ωB97M-V/SMD//B3LYP-D4 run on second transition state in the aqueous cleavage of the Ga-N bond of [Ga(OH)3-NH2]⁻ (a cluster model of GaN in an alkali) by F⁻, 3 further explicit waters, etchant at 1 mol/L, a path on which the metal first binds the new group; at this point: Ga-N breaks (remark: continuum solvation is poor at so high a charge) finished: Ga-N WBO (bond to leaving group) = 0.10, intrinsic atomic orbital (IAO) charge on the Ga center = 1.31 e, partial charge on the leaving nitrogen from intrinsic atomic orbital analysis = -0.84 e
r²SCAN ΔSCF on r²SCAN+rVV10 geometries run on α-cristobalite SiO2(101) surface with 4.9 single silanol groups per nm², C atom (in C6H16NSi; bonded to 2 H, N and C; one of 2 alike) of the adsorbed product of the step O-H* + SiMe3(NEt2) → O-SiMe2(NEt2)* + CH4, θ = 0.61 nm⁻² (remark: not checked against measurements; the product may have lower forms) finished: core-level C 1s binding-energy shift (relative to C bonded to 2 H, N and C in gaseous SiMe3(NEt2)) = 0.00 eV, initial-state part of the C 1s shift (relative to C bonded to 2 H, N and C in gaseous SiMe3(NEt2)) = 0.68 eV, final-state (screening) part of the C 1s shift (relative to C bonded to 2 H, N and C in gaseous SiMe3(NEt2)) = -0.68 eV
HSE06 hybrid DFT run on tetragonal (P42/nmc) HfO2 with In on 6.25% of the cation sites and compensating vacancies on 1.56% of the O sites, stress-free, one quasi-random Hf30In2O63 cell (remark: not checked against measurements; the tetragonal cell is distorted, and is tetragonal only on average) finished: shortest axis of the pseudocubic unit cell = 5.071 Å, bpc (apc ≤ bpc ≤ cpc) = 5.094 Å, long-axis lattice parameter of the pseudocubic cell = 5.195 Å
ωB97M-V//ωB97X-D3(BJ) run on gaseous SiH(SiH3)2, name: hydridobis(silyl)silicon finished: Si 3p character of the vertically ionized orbital = 82 %, H 1s character of the vertically ionized orbital = 10 %, Si 3s character of the vertically ionized orbital = 4 %, RMS radius of the orbital vacated by vertical ionization = 1.8 Å
RPBE//rev-vdW-DF2 run on decomposition of adsorbed Al(CH2CHCH2)(C2H5) to adsorbed Al(C2H5) and adsorbed CH2CHCH2 on Al/Co-terminated CoAl(110) (remark: this method puts whole depositions too far uphill) finished: reaction energy E_rxn, non-interacting separate adsorbates = -0.33 eV
HSE06 hybrid DFT run on 4H-silicon carbide, C–H defect pair (C_Si–H_i), h configuration on the Si sublattice, M(q = +1) = 0 μ_B, M(q = 0) = 1 μ_B, with the q = +1 state metastable finished: trap level Et − Ev (+1/0) = 1.44 eV, trap depth Ec − Et (+1/0) = 1.70 eV
transition-state theory on optB88-vdW//r²SCAN+rVV10 (no better than guessing on published processes) run on bare W(110) surface relative to amorphous SiO2 with 4.1 OH nm⁻², initial uptake of (cyclopentadienyl)tris(dimethylamido)hafnium with no inhibitor, partial pressure of the precursor: 10 Pa (remark: r2SCAN+rVV10 missed its lab check on sticking probabilities; first steps on ideal surfaces, not a film's selectivity; one patch of a glass that a learned potential made; the slab has a lower form; this approach missed its lab check on selectivity; uptake on W(110) may be too high) finished: decadic logarithm of the uptake rate ratio r(W(110))/r(SiO2) at 150 °C = 0.0, decadic logarithm of the uptake rate ratio r(W(110))/r(SiO2) at 250 °C = 0.0, decadic logarithm of the uptake rate ratio r(W(110))/r(SiO2) at 350 °C = 0.0
ωB97X-D3(BJ) run on an intermediate of the gas-phase ligand exchange Co(tmeda)Cl2 + AlH3 → CoH(tmeda)Cl + AlH2Cl, quartet, with both the old and the new bonds; tmeda: tetramethylethylenediamine finished: ΔS(298 K, 1 bar) relative to separated reactants = -153.5 J/(mol K), length of the additional Co-Al bond between the two reactants = 2.79 Å, Mayer bond index of the additional Co–Al bond joining the two reactants = 0.22, sum of Hirshfeld atomic charges Σq over the fragment from reactant 1 = 0.18 e, net unpaired spin population on the atoms from the first reactant = 2.93
LAK on r²SCAN+rVV10 geometries run on MoSe2 (2H polytype, P63/mmc) containing 3.2×10²⁰ V atoms per cm³ on 2% of its Mo lattice sites, ordered uncharged dopants in a bulk layered crystal, r2SCAN+rVV10-optimized lattice of the undoped material, spin-orbit effects ignored (remark: not checked against measurements) finished: energy of the conduction valley at 0.25 of the way from K to H relative to the band edge (undoped host) = 0.172 eV, change on doping in the energy of the conduction valley at 0.25 of the way from K to H relative to the band edge = -0.010 eV, depth of the valence valley at K below the valence band edge (undoped host) = 0.315 eV, change on doping in the depth of the valence valley at K below the valence band edge = -0.037 eV
r²SCAN+rVV10 run on free-standing ZrO2 slab (parent phase: monoclinic P21/c, orientation: (100), cation layers: 6), NH3 uptake: 2 per 28 Å² per face (remark: not checked against measurements; sensitive to the arrangement of H; the k-mesh can miss a band edge) finished: electron affinity from the bulk CBM, averaged over both surfaces = 0.35 eV
r2SCAN meta-GGA run on sapphire (alumina), N–N defect pair (N_O–N_O), ground-state configuration in each charge state (remark: not checked against measurements) finished: relaxation volume at charge +1, Fermi level at the top of the valence band = 5.7 Å^3, trace of the relaxation volume tensor for q = +1, EF at the CBM = 13.6 Å^3
rev-vdW-DF2//PBE0-D3(BJ) run on gas-phase reaction CH3CHCCCH2 → CH3CCCCH + H2 (remark: the same calculation in ωB97M-V missed its lab check on main-group barriers) finished: activation enthalpy of an individual reaction step at 298 K = 306.3 kJ/mol
PBE0-D3(BJ)/SMD//B3LYP-D4 with no outer waters run on the aqueous conversion of [CeF(H2O)7]²⁺ (distorted dodecahedral, doublet) to [CeF(H2O)8]²⁺ (tricapped trigonal prismatic, doublet), balanced by liquid water (remark: not checked against measurements) finished: standard Gibbs energy difference (products − reactants) at 25 °C = 9.6 kJ/mol
PBE0-D3(BJ)//ωB97X-D3(BJ) run on the gas-phase dissociative ionization e⁻ + Sb(iPr)Cl2 → SbCl2 + iPr⁺ + 2 e⁻ (remark: not checked against measurements) finished: Eth (thermochemical, 0 K) = 9.57 eV
r2SCAN meta-GGA run on Ge [Fd-3m], in shear on (111) along [1-10], other stresses relaxed finished: minimum eigenvalue of the acoustic tensor at 21% shear strain = 11.4 GPa
HSE06 on r²SCAN geometries run on amorphous InGaZnO_x (In/Ga/Zn molar ratio 3/1/2), In atom (bonded to 5 O at 2.02 to 2.21 Å), non-defective cell, melt-quench realization 5 (remark: such values missed their lab check, which had only other elements; a learned potential made the glass) finished: ¹¹⁵In NQCC (C_Q) = 152 MHz
LAK on r²SCAN geometries run on a-InGaZnO4 obtained at a quenching rate of 270 K ps⁻¹, In atom (bonded to 5 O at 2.04 to 2.39 Å), non-defective cell, melt-quench realization 2 (remark: such values missed their lab check, which had only other elements; a learned potential made the glass) finished: ¹¹⁵In NQCC (C_Q) = 185 MHz
ωB97M-V//ωB97X-D3(BJ) run on reaction CuHCl(g) + e⁻ → CuCl⁺(g) + H(g) + 2e⁻ (remark: not checked against measurements) finished: Eth (thermochemical, 0 K) = 11.51 eV
rev-vdW-DF2 run on H-saturated Si0.5Ge0.5(100)-(2×1) with one H per dimerized surface atom, band of the bend of GeH bonded to Ge and two Si (2 modes per cell) at the reacting site after the step Si-H* + Hf(NMe2)4 → Si-Hf(NMe2)3* + HNMe2, 1.2 nm² supercell (remark: one random arrangement of the alloy; the product may have lower forms) finished: intensity-weighted average harmonic wavenumber = 529 1/cm
r2SCAN meta-GGA run on amorphous InGaZnO_x (In/Ga/Zn molar ratio 1/3/6), Ga atom (neighbours O at 1.85, 1.86 and 1.86 Å; nearest metal Zn at 2.72 Å; 1.78 Å from the defect) with the most spin in its sphere at an O vacancy (charge +1; the missing O was bonded to 1 Ga and 2 Zn; nearest metals Zn at 1.6 Å, Ga at 1.8 Å, Zn at 2.4 Å, Zn at 2.6 Å and Ga at 2.8 Å) (remark: not checked against measurements; a learned potential made the glass; this method's Ga and In couplings were 30 to 70% too small in two measured radicals; the isotropic part lacks core polarization; this form is never the stable one in HSE06) finished: ⁶⁹Ga isotropic hyperfine coupling constant = 1668 MHz, smallest-magnitude ⁶⁹Ga A-tensor principal value = 1597 MHz, principal ⁶⁹Ga HFCC (middle in magnitude) = 1597 MHz, largest-magnitude principal value of the ⁶⁹Ga hyperfine tensor = 1810 MHz
a collision-limit estimate on r²SCAN-D4//PBE0-D3(BJ) run on gas-phase reaction SiH2(C2H4) → SiH2 + C2H4 (remark: not checked against measurements) finished: log10 of the upper-bound first-order rate constant (s⁻¹) in the high-pressure limit at 200 °C = -6.0, log10 of the upper-bound first-order rate constant (s⁻¹) in the high-pressure limit at 300 °C = -1.8, log10 of the upper-bound first-order rate constant (s⁻¹) in the high-pressure limit at 400 °C = 1.1
HSE06 on r²SCAN geometries run on amorphous Ga2O3, Ga atom (bonded to 4 O at 1.81 to 1.94 Å), defect-free, quenched sample 3 (remark: such values missed their lab check; a learned potential made the glass) finished: gallium-71 quadrupolar coupling C_Q = 23.2 MHz
HSE06 hybrid DFT run on sinoite (disilicon dinitride oxide), Ge-on-Si substitution (Ge_Si), charge -1, spin 1/2, about C1 symmetry, nucleus: Si with 1 O at 1.63 Å and 3 N at 1.69 to 1.74 Å, 3.1 Å from the atom with the most spin (remark: this charge is never the stable one; the isotropic part lacks core polarization) finished: ²⁹Si HFC Axx (principal value of smallest magnitude) = -7.88 MHz, intermediate-magnitude principal value of the ²⁹Si hyperfine tensor = -8.28 MHz, silicon-29 hyperfine interaction along the principal axis of strongest coupling = -11.5 MHz
HSE06 + Boltzmann transport with a constant relaxation time run on Mg5Hg3 [P63/mcm, No. 193], r2SCAN-relaxed structure (remark: the same calculation in r2SCAN missed its lab check on Hall coefficients for a constant mean free path) finished: ordinary low-field Hall coefficient RH for B ∥ a at 295 K (negative for electrons) = 4.44 ×10⁻¹⁰ m³/C, RH (ordinary, B → 0, B ∥ c, T = 295 K, negative if electron-like) = 4.84 ×10⁻¹⁰ m³/C, orientation-averaged normal Hall coefficient at 295 K (low field, negative for n-type conduction) = 4.58 ×10⁻¹⁰ m³/C
rev-vdW-DF2 run on dissociation of adsorbed (CH3)3CNH into adsorbed (CH3)3CN and H on Mo(321) (remark: this method missed its lab check) finished: activation energy from the adsorbed reactant = 0.85 eV
DFT-LDA run on Hf0.5Zr0.5O2 in the polar orthorhombic Pca2_1 phase, epitaxially strained to the (111) plane of the polar phase at -1% biaxial strain, in its own lowest-energy orientation, single Hf16Zr16O64 SQS (remark: not checked against measurements) finished: calculated electronic band gap = 4.07 eV
r2SCAN meta-GGA run on polar orthorhombic (Pca21) ZrO2 with Y on 6.25% of the cation sites and compensating vacancies on 1.56% of the O sites, (001) film at -3% biaxial strain, one quasi-random Zr30Y2O63 cell, single domain, axis 1 the long one and 3 along the polarization as counted from fluorite (remark: not checked against measurements) finished: stiffness matrix element C44 = 85 GPa, stiffness matrix element C55 = 87 GPa, stiffness matrix element C66 = 132 GPa
RPBE//rev-vdW-DF2 run on β-silicon triboride (remark: not checked against measurements) finished: ΔHf = -0.04 eV/atom
optB88-vdW//rev-vdW-DF2 run on the reaction CH3CH(CH2)NC(CH3)O* + O* → CH3CH(CH)NC(CH3)O* + OH* on Co(0001) (remark: the same calculation in rev-vdW-DF2 missed its lab check) finished: activation energy relative to the separately adsorbed reactants = 1.15 eV
harmonic transition-state theory on optB88-vdW//rev-vdW-DF2 run on HCHO(ads) → HCO(ads) + H(ads) on Si-terminated PtSi(011) (axes b < a < c) (remark: the same calculation in rev-vdW-DF2 missed its lab check on barriers) finished: log10 of the rate constant of the forward reaction in s⁻¹ at 200 °C = -1.7, log10 of the rate constant of the forward reaction in s⁻¹ at 300 °C = 0.8, log10 of the rate constant of the forward reaction in s⁻¹ at 400 °C = 2.7, log10(k_rev/s⁻¹) at 300 °C, per site at unit coverages = 4.9, log10 of the reactive uptake coefficient per gas-surface collision at T = 300 °C = -0.1
ωB97M-V/SMD//B3LYP-D4 run on combined attack of HF and H3O⁺ on a Si(CH3)2(NH2)-NHSiH3 cluster representing SiCN with Si–N bond rupture in aqueous medium, associative mechanism, 3 additional explicit waters, preformed etchant complex at 1 mol/L (remark: this method missed its lab check) finished: G(reactant complex) − G(separated reactants) at 25 °C = -43.8 kJ/mol, Gibbs energy of activation for TS1 measured from the separated reactants (Si-F formation and H transfer, 25 °C) = -16.6 kJ/mol, ΔG(INT1, adduct) at 25 °C relative to separated reactants = -44.2 kJ/mol, ΔG of the second intermediate vs. separated reactants (adduct, 25 °C) = -78.1 kJ/mol, G_rel of the 3rd TS (Si-N bond-breaking step, T = 25 °C, zero at isolated reactants) = -58.4 kJ/mol, G(product complex) − G(separated reactants) at 25 °C = -100.9 kJ/mol
a collision-limit estimate on r²SCAN-D4//PBE0-D3(BJ) run on gas-phase reaction AlH2(NEt2) → AlH(NEt2) + H (remark: not checked against measurements) finished: log10 of the upper-bound first-order rate constant (s⁻¹) in the high-pressure limit at 200 °C = -20.5, log10 of the upper-bound first-order rate constant (s⁻¹) in the high-pressure limit at 300 °C = -13.9, log10 of the upper-bound first-order rate constant (s⁻¹) in the high-pressure limit at 400 °C = -9.3